First-principles data

We ran DFT (PBE) on a 2D sheet of Mo2ReS3Se3 (biaxial strain ε_∥ = +2%) (remark: doubtful) and found that its work function Φ is 4.1 eV.
We ran DFT (PBEsol) on a 2D sheet of SnZrS2Te2 (biaxial strain ε_∥ = +1.5%) and found that its N(E) within ~0.2 eV of E_F is 0.299 states/eV per atom.
When tetragonal KBa4Sb3O in I4/mcm, tetragonal is calculated with r²SCAN+D3(BJ)-ATM, the Hill shear modulus is 19.05 GPa, the Hill Young's modulus E_H is 46.88 GPa, the elastic constant C11 is 56.06 GPa, the elastic constant C12 is 12.36 GPa and the elastic constant C13 is 17.96 GPa.
We ran DFT (PBE) on cubic ZrCd3 in Pm-3m, cubic and found that its lowest optical phonon frequency at Γ (imaginary shown as negative) is 90.16 cm^-1.
When half-Heusler TiNiGe in F-43m, cubic is calculated with DFT (PBE), the elastic constant C44 is 93.08 GPa, the Voigt-Reuss-Hill Poisson ratio ν_VRH is 0.260, the polycrystalline longitudinal sound velocity is 6.253 km/s, the shear sound speed (polycrystalline) is 3.563 km/s and the Debye temperature Θ_D from the average sound velocity is 476.5 K.
When trigonal CaSnPbCl6 in P312, trigonal is calculated with PET-OMat-S (machine-learned potential), the cell volume per atom is 31 A^3/atom.
We ran DFT (PBEsol) on cubic MoIrSi in F-43m, cubic and found that its lowest optical phonon frequency at Γ (imaginary shown as negative) is 247.2 cm^-1.
When cubic TiAs in Fm-3m, cubic is calculated with MACE-MPA-0 (machine-learned potential), the bulk modulus B_0 is 112 GPa.
When hexagonal Zr2Fe3Ge in P63/mmc, hexagonal (alternating spin-up and spin-down (0001) planes) is calculated with DFT (PBEsol), the magnetization M is 0.0 μ_B/atom.
When Si0.5Ge0.5 (alloy, amorphous) is measured, the optical gap is 1.43 eV (film, hydrogenated a-Si,Ge:H, about 50 at.% Ge, magnetron sputtered, Tauc plot). We ran B3LYP on trigonal SiGe in P-3m1, trigonal (uniaxially strained by -3% along [0001]) and found that its theoretical band gap E_g is 1.4 eV.
We ran rev-vdW-DF2 on Pt3SSe5 in P3m1 and found that its formation energy is -0.4 eV per atom.
When rhombohedral CdMnSeTe in R3m, rhombohedral (+2% uniaxial deformation along [0001], cell otherwise fixed) is calculated with SCAN (remark: not the ground state), the magnetization M is 1.2 μ_B/atom.
In experiments on In (phase not stated), the band gap is 0 eV (a metal, no gap). We ran DFT (PBEsol) on bcc In (relaxed from bcc) and found that its theoretical band gap E_g is 0.0 eV.
In the lab, Ag2PbGeS4 (phase not stated) shows a formation enthalpy of -303.6 kJ/mol (298 K, saturated solid solution based on the compound, extrapolated from 240-290 C, EMF). When monoclinic Ag2PbGeS4 in C2/m, monoclinic is calculated with DFT (PBE), the formation energy is -0.2 eV per atom.
When orthorhombic InAuS in Cmme, orthorhombic is calculated with DFT-LDA (remark: doubtful), the c is 5.084 Å.
When cubic CuPtSb in F-43m, cubic is calculated with DFT-LDA, the N(E) within ~0.2 eV of E_F is 0.447 states/eV per atom, the Fermi velocity averaged over the Fermi surface is 8.972 10⁵ m/s, the Hill shear modulus is 4.08 GPa, the Hill Young's modulus E_H is 12.13 GPa, the elastic constant C11 is 149.9 GPa and the elastic constant C12 is 148.5 GPa.
We ran CHGNet 0.3.0 (machine-learned potential) on LiAg3Cl4 in P-43m (-3% biaxial strain in the (001) plane) and found that its cell volume per atom is 26 A^3/atom.
When tetragonal Cs2CuSbF6 in P4/mmm, tetragonal is calculated with DFT (PBEsol), the cell volume per atom is 19 A^3/atom.
In experiments on unstrained Ge3N4 (hexagonal), the density is 5.25 g/cm³ (powder, 298 K). In experiments on unstrained Ge3N4 (β, P63/m), a = 8.032, c = 3.078 Å. When beta-Ge3N4 in P63/m (+1% uniaxial strain along [1-100]) is calculated with DFT (PBEsol), the c is 3.079 Å, the D_calc is 5.238 g/cm³, the avg. NN distance r_NN is 1.838 Å, the minimum distance from Ge to its nearest neighbors is 1.836 Å, the largest Ge–ligand distance in the first coordination shell is 1.854 Å and the strain averaged over the two transverse directions is -0.303 %.
When rhombohedral Sc3BiO6 in R3, rhombohedral (uniaxially strained by +0.5% along [0001]) is calculated with DFT (PBEsol), the strain energy is 0.098 meV atom⁻¹ and the uniaxial normal stress (compression negative) is 0.741 GPa.
When Sn2CuO3 in Cmm2 is calculated with DFT (r2SCAN), the formation energy is -1.1 eV per atom.
Experiment gives unstrained BaTiO3 (cubic perovskite, Pm-3m) a bulk modulus of 200 GPa. When cubic BaTiO3 in Pm-3m, cubic (at the lattice parameters of PbTiO3) is calculated with SevenNet-l3i5 (machine-learned potential), the bulk modulus B_0 is 201 GPa.
We ran PET-OMAD-S (machine-learned potential) on hexagonal IrRhCu6 in P-6m2, hexagonal and found that its cell volume per atom is 12 A^3/atom.
We ran DFT (PBE) on cubic MgCAg3 in Pm-3m, cubic and found that its N(E) within ~0.2 eV of E_F is 0.170 states/eV per atom.